First-principles data

Compound  Space group  Case  expt.  Method  Result
NiTa2Br12  P-1  -  -  rVV10  G_H 14.10 GPa; polycrystalline Young's modulus (Hill) 35.30 GPa; highest spin moment of any atom 1.366 μB; ν_VRH 0.252
LaAg2Ga2  I4/mmm  -  -  PET-MAD-S 1.6 (machine-learned potential)  G_H 30.55 GPa; polycrystalline Young's modulus (Hill) 81.55 GPa; C11 120.6 GPa; C12 60.98 GPa; C13 69.93 GPa; C33 98.51 GPa
fcc ruthenium  -  -  Ru (P63/mmc): shear modulus 170 GPa (296 K); Ru (hcp, P63/mmc): Young's modulus 414 GPa (293 K, static), Poisson's ratio 0.25 (298 K, annealed)  GFN1-xTB (tight binding)  G_H 152.3 GPa; polycrystalline Young's modulus (Hill) 370.0 GPa; C11 349.0 GPa; C12 149.4 GPa; C44 202.3 GPa; ν_VRH 0.214
BaHfAs2O8  P-3m1  at the lattice parameters of BaHfV2O8  -  DFT-PBEsol  G_H 35.85 GPa; polycrystalline Young's modulus (Hill) 90.62 GPa; C11 144.2 GPa; C12 65.47 GPa; C13 25.13 GPa